| formula | system | theory | remark | result |
|---|---|---|---|---|
| aqueous cleavage of the Si-O bond of Si(CH3)(OH)2-OSiH3 (a cluster model of a low-k organosilicate) by H2O2 (keeping its O-O bond) | associative attack at 1 molar etchant, with 3 more water molecules included explicitly | LC-ωPBE-D3(BJ)/SMD//B3LYP-D4 | this method missed its lab check | ΔG‡(25 °C, largest rise from reactants or any earlier minimum) 104.0 kJ mol⁻¹; log10 of the Eyring rate constant per bond (s⁻¹) at 25 °C and 1 M etchant -5.4 |
| the aqueous cleavage of the In-O bond of InCl2(H2O)-OIn(OH)2(H2O) (a cluster model of In2O3) by HCl | 3 further explicit waters, etchant at 1 mol/L, its parts already together, a path on which the metal first binds the new group | LC-ωPBE-D3(BJ)/SMD//B3LYP-D4 | this method missed its lab check; the metal has fewer neighbors than in many solids, so may react far more easily than its film; the metal may hold too few waters; ωB97M-V's barriers on metals are below measured ones; forms with a further bridge, which can be much lower, were left out | ΔG‡(25 °C, largest rise from reactants or any earlier minimum) 39.0 kJ mol⁻¹; log₁₀(k_TST/s⁻¹) per bond (25 °C, [preassociated etchant] = 1 M) 6.0 |
| SiH3-H Si-H oxidation by H2O2 with HF, aqueous | cluster + 3 explicit waters, 1 mol dm⁻³ etchant as a preassociated complex, competing non-lowest path, multistep oxidation | PBE0-D3(BJ)/SMD//B3LYP-D4 | this method missed its lab check | ΔG‡(25 °C, largest rise from reactants or any earlier minimum) 127.5 kJ mol⁻¹ |
| SiH(SiH3)2-SiH3 + HO2⁻ reaction in water (Si–Si bond oxidation, silicon cluster model) | oxidation via a stepwise pathway, no additional explicit solvent water, etchant at 1 M | LC-ωPBE-D3(BJ)/SMD//B3LYP-D4 | this method missed its lab check; with so few waters the barrier may be far off | ΔG‡(25 °C, largest rise from reactants or any earlier minimum) 42.5 kJ mol⁻¹; log10 of the Eyring rate constant per bond (s⁻¹) at 25 °C and 1 M etchant 5.4 |
| H3PO4-mediated Ge–O bond scission in the GeO2 model cluster Ge(OH)3-OGe(OH)3 in water | no further explicit waters, etchant at 1 mol/L, associative path | ωB97M-V/C-PCM//B3LYP-D4 | this method missed its lab check | ΔG‡(25 °C, largest rise from reactants or any earlier minimum) 28.3 kJ mol⁻¹; log10 of the Eyring rate constant per bond (s⁻¹) at 25 °C and 1 M etchant 7.8 |
| aqueous H2O2 oxidation of Si–H in SiH2(SiH3)-H with NH3 present, a cluster model of Si | stepwise oxidation by 1 molar preassociated etchant with 3 added explicit waters | PBE0-D3(BJ)/SMD//B3LYP-D4 | this method missed its lab check | ΔG‡(25 °C, largest rise from reactants or any earlier minimum) 96.3 kJ mol⁻¹; log₁₀(k_TST/s⁻¹) per bond (25 °C, [preassociated etchant] = 1 M) -4.1 |
| the aqueous oxidation of the Si-Si bond of SiF3-SiF3 (a cluster model of silicon) by HO2⁻ | 3 further explicit waters, etchant at 1 mol/L, an alternative to the lowest path found, multistep oxidation | LC-ωPBE-D3(BJ)/SMD//B3LYP-D4 | this method missed its lab check | ΔG‡(25 °C, largest rise from reactants or any earlier minimum) 56.0 kJ mol⁻¹ |
| H3PO4-mediated Mo–O bond scission in the MoO3 model cluster MoO2(OH)-OMoO2OH in water | explicit solvation +1 H₂O, etchant 1 mol·L⁻¹, initial binding of the incoming group at the metal | ωB97M-V/SMD//B3LYP-D4 | this method missed its lab check; the metal has fewer neighbors than in many solids, so may react far more easily than its film; the metal may hold too few waters; ωB97M-V's barriers on metals are below measured ones; forms with a further bridge, which can be much lower, were left out | ΔG‡(25 °C, largest rise from reactants or any earlier minimum) 40.4 kJ mol⁻¹; log10 of the Eyring rate constant per bond (s⁻¹) at 25 °C and 1 M etchant 5.7 |
| cleavage of the Mo–O bond by aqueous HF2⁻ in the MoO2(OH)-OMoO2OH cluster model of MoO3 | extra explicit waters: 3, etchant: 1 M, path: new group binds to the metal first | ωB97M-V/SMD//B3LYP-D4 | this method missed its lab check; a lower path may exist; the metal has fewer neighbors than in many solids, so may react far more easily than its film; the metal may hold too few waters; ωB97M-V's barriers on metals are below measured ones; forms with a further bridge, which can be much lower, were left out | ΔG‡(25 °C, largest rise from reactants or any earlier minimum) 26.0 kJ mol⁻¹; log10 of the Eyring rate constant per bond (s⁻¹) at 25 °C and 1 M etchant 8.2 |
| Si–N bond rupture upon H3PO4 attack on the silicon nitride model compound Si(NH2)2(OH)-NHSiH3 in aqueous media | associative attack at 1 molar etchant, with 6 more water molecules included explicitly | r²SCAN-D4/SMD//B3LYP-D4 | this method missed its lab check; probably overstates the barrier, as another protonated group would leave first; another path, with a much lower barrier, may be taken instead; ωB97M-V's Si-N barriers are far below those from measured etch rates | ΔG‡(25 °C, largest rise from reactants or any earlier minimum) 45.9 kJ mol⁻¹; log10 of the Eyring rate constant per bond (s⁻¹) at 25 °C and 1 M etchant 4.8 |
| aqueous oxidation of the Si-P bond of SiH2(OH)-PH2 (a cluster model of phosphorus-doped silicon) by H2O2 with HF | cluster + 3 explicit waters, 1 mol dm⁻³ etchant as a preassociated complex, competing non-lowest path, multistep oxidation | PBE0-D3(BJ)/SMD//B3LYP-D4 | this method missed its lab check | ΔG‡(25 °C, largest rise from reactants or any earlier minimum) 90.0 kJ mol⁻¹ |
| Si-O bond-breaking step in wet etching of SiO2 (modeled by the Si(OH)F2-OSiH3 cluster) by liquid water | 1 further explicit water, in pure water, an alternative to the lowest path found, associative path | DLPNO-CCSD(T)/CBS//B3LYP-D4 plus ωB97M-V/SMD solvation | this method missed its lab check | ΔG‡(25 °C, largest rise from reactants or any earlier minimum) 78.6 kJ mol⁻¹ |
| the aqueous cleavage of the Si-N bond of SiH-NH at a corner of the cage Si4(NH)6, whose other corners bear H (a cluster model of silicon nitride) by water (helped by H3PO4) | 3 further explicit waters, etchant at 1 mol/L, an alternative to the lowest path found, associative path | r²SCAN-D4/SMD//B3LYP-D4 | this method missed its lab check; ωB97M-V's Si-N barriers are far below those from measured etch rates | ΔG‡(25 °C, largest rise from reactants or any earlier minimum) 19.9 kJ mol⁻¹ |
| SiH2(SiH3)-SiH3 + HO2⁻ reaction in water (Si–Si bond oxidation, silicon cluster model) | no further explicit waters, etchant at 1 mol/L, an alternative to the lowest path found, multistep oxidation | PBE0-D3(BJ)/SMD//B3LYP-D4 | this method missed its lab check; rough, as a constrained structure stands in for a saddle; with so few waters the barrier may be far off | ΔG‡(25 °C, largest rise from reactants or any earlier minimum) 31.1 kJ mol⁻¹ |
| the aqueous cleavage of the In-N bond of In(OH)F(H2O)-NHIn(OH)2(H2O) (a cluster model of InN) by OH⁻ | 3 further explicit waters, etchant at 1 mol/L, hydrolysis | ωB97M-V/C-PCM//B3LYP-D4 | this method missed its lab check; the metal has fewer neighbors than in many solids, so may react far more easily than its film; the metal may hold too few waters; ωB97M-V's barriers on metals are below measured ones; forms with a further bridge, which can be much lower, were left out | ΔG‡(25 °C, largest rise from reactants or any earlier minimum) 66.1 kJ mol⁻¹; log10 of the Eyring rate constant per bond (s⁻¹) at 25 °C and 1 M etchant 1.2 |
| SiH(SiH3)(OH)-SiH3 + ClO⁻ reaction in water (Si–Si bond oxidation, silicon cluster model) | one-step oxidation pathway at c_etchant = 1 M, model with 3 additional explicit H₂O | DLPNO-CCSD(T)/CBS//B3LYP-D4 plus ωB97M-V/SMD solvation | this method missed its lab check; only the oxidant's O transfer was searched, and its Cl transfer may be much faster | ΔG‡(25 °C, largest rise from reactants or any earlier minimum) 42.7 kJ mol⁻¹; log10 of the Eyring rate constant per bond (s⁻¹) at 25 °C and 1 M etchant 5.3 |
| Si(OH)3–CH3 + HF2⁻(aq) (Si–C cleavage, low-k SiCOH cluster model) | no further explicit waters, etchant at 1 mol/L, associative path | ωB97M-V/SMD//B3LYP-D4 | this method missed its lab check; B3LYP-D4 and ωB97M-V disagree, so the saddle may be misplaced; with so few waters the barrier may be far off | ΔG‡(25 °C, largest rise from reactants or any earlier minimum) 141.3 kJ mol⁻¹; log10 of the Eyring rate constant per bond (s⁻¹) at 25 °C and 1 M etchant -12.0; log10 of the dilute-limit bimolecular TST rate constant per bond in M⁻¹ s⁻¹ at 25 °C -11.0 |
| the aqueous cleavage of the Ga-O bond of Ga(OH)F(H2O)-OGa(OH)2(H2O) (a cluster model of Ga2O3) by H3PO4 | 3 further explicit waters, etchant at 1 mol/L, a path on which the metal first binds the new group | ωB97M-V/C-PCM//B3LYP-D4 | this method missed its lab check; the metal has fewer neighbors than in many solids, so may react far more easily than its film; the metal may hold too few waters; ωB97M-V's barriers on metals are below measured ones; forms with a further bridge, which can be much lower, were left out | ΔG‡(25 °C, largest rise from reactants or any earlier minimum) 65.4 kJ mol⁻¹; log10 of the Eyring rate constant per bond (s⁻¹) at 25 °C and 1 M etchant 1.3 |
| the aqueous cleavage of the Si-Si bond of SiH2(SiH3)-SiH3 (a cluster model of silicon) by OH⁻ | 4 further explicit waters, etchant at 1 mol/L, associative path | PBE0-D3(BJ)/SMD//B3LYP-D4 | this method missed its lab check | ΔG‡(25 °C, largest rise from reactants or any earlier minimum) 62.0 kJ mol⁻¹; log10 of the Eyring rate constant per bond (s⁻¹) at 25 °C and 1 M etchant 1.9 |
| the aqueous oxidation of the Si-Si bond of Si(SiH3)(OH)2-SiH3 (a cluster model of silicon) by HO2⁻ | 1 further explicit water, etchant at 1 mol/L, an alternative to the lowest path found, multistep oxidation | ωB97M-V/C-PCM//B3LYP-D4 | this method missed its lab check; with so few waters the barrier may be far off | ΔG‡(25 °C, largest rise from reactants or any earlier minimum) 26.3 kJ mol⁻¹ |
| HF-mediated Si–Ge bond scission in the SiGe model cluster SiH2(GeH3)-GeH3 in water | associative attack at 1 molar etchant, with 4 more water molecules included explicitly | LC-ωPBE-D3(BJ)/SMD//B3LYP-D4 | this method missed its lab check; a structure keeps a stray imaginary mode; ωB97M-V's barriers for Ge and SiGe are far above those from measured etch rates | ΔG‡(25 °C, largest rise from reactants or any earlier minimum) 114.3 kJ mol⁻¹; log10 of the Eyring rate constant per bond (s⁻¹) at 25 °C and 1 M etchant -7.2 |
| HF-mediated Cd–Se bond scission in the CdSe model cluster Cd(OH)(H2O)2-SeH in water | 3 additional explicit waters, etchant concentration 1 mol/L, direct mechanism with no adduct formation, alternative to the lowest-energy path located | ωB97M-V/C-PCM//B3LYP-D4 | this method missed its lab check; the metal has fewer neighbors than in many solids, so may react far more easily than its film; the metal may hold too few waters; ωB97M-V's barriers on metals are below measured ones | ΔG‡(25 °C, largest rise from reactants or any earlier minimum) 66.2 kJ mol⁻¹ |
| the aqueous cleavage of the Ge-Si bond of Ge(SiH3)3-SiH3 (a cluster model of SiGe) by OH⁻ with N(CH3)4⁺ | 3 further explicit waters, etchant at 1 mol/L, its parts already together, direct path with no adduct | ωB97M-V/SMD//B3LYP-D4 | this method missed its lab check; ωB97M-V's barriers for Ge and SiGe are far above those from measured etch rates | ΔG‡(25 °C, largest rise from reactants or any earlier minimum) 127.5 kJ mol⁻¹; log₁₀(k_TST/s⁻¹) per bond (25 °C, [preassociated etchant] = 1 M) -9.5 |
| H3PO4-mediated Al–N bond scission in the AlN model cluster AlCl2(H2O)-NHAl(OH)2(H2O) in water | extra explicit waters: 3, etchant: 1 M, path: new group binds to the metal first | ωB97M-V/C-PCM//B3LYP-D4 | this method missed its lab check; the metal has fewer neighbors than in many solids, so may react far more easily than its film; the metal may hold too few waters; ωB97M-V's barriers on metals are below measured ones; forms with a further bridge, which can be much lower, were left out | ΔG‡(25 °C, largest rise from reactants or any earlier minimum) 65.6 kJ mol⁻¹; log10 of the Eyring rate constant per bond (s⁻¹) at 25 °C and 1 M etchant 1.3 |